{"compound": "PdPtCo2O4", "space_group": "No. 12", "system": "ε_biax = +1.5% in the (100) plane", "method": "PET-OMAD-S (machine-learned potential)", "energy relative to the unstrained cell [meV/atom]": 5.858, "mean in-plane stress, positive in tension [GPa]": 6.100}
{"compound": "Zr2CN", "space_group": "P4/mmm", "system": "+3.6% shear strain between [110] and [001]", "method": "CHGNet 0.3.0 (machine-learned potential)", "energy relative to the unstrained cell [meV/atom]": 3.414, "shear stress [GPa]": 2.443}
{"compound": "NbAs", "space_group": "I41md", "system": "+1.2% uniaxial strain along [001]", "method": "TPSS", "energy relative to the unstrained cell [meV/atom]": 1.174, "uniaxial stress, positive in tension [GPa]": 1.809}
{"compound": "MgPbS2", "space_group": "No. 59", "system": "-2% uniaxial strain parallel to [100]", "method": "MACE-MPA-0 (machine-learned potential)", "energy relative to the unstrained cell [meV/atom]": 2.342, "uniaxial stress, positive in tension [GPa]": -1.661}
{"compound": "tetragonal chromium monoboride", "space_group": "No. 141", "system": "uniaxial strain ∥ [100]: -1.5%, transverse dimensions constant", "method": "CHGNet 0.3.0 (machine-learned potential)", "energy relative to the unstrained cell [meV/atom]": 2.307, "uniaxial stress, positive in tension [GPa]": -5.512}
{"compound": "titanium dioxide", "space_group": "No. 154", "system": "biaxially strained by +1.6% in the (0001) plane, cell otherwise fixed", "method": "PBEsol", "energy relative to the unstrained cell [meV/atom]": 4.388, "mean in-plane stress, positive in tension [GPa]": 2.522}
{"compound": "wurtzite cadmium telluride", "space_group": "No. 186", "system": "ε_biax = -0.8% in the (0001) plane", "method": "WC", "energy relative to the unstrained cell [meV/atom]": 1.042, "mean in-plane stress, positive in tension [GPa]": -0.573}
{"compound": "Se3Cl2", "space_group": "P21/c", "system": "-2.4% uniaxial strain along [100]", "method": "PET-MAD-S 1.6+D3(BJ) (machine-learned potential)", "energy relative to the unstrained cell [meV/atom]": 1.186, "uniaxial stress, positive in tension [GPa]": -0.619}